Calculated properties

[r2SCAN meta-GGA] the Σ31 (651)[-111] symmetric tilt grain boundary in bcc Nb (remark: may depend on the cell's size): d_min(Nb-Nb) = 2.56 Å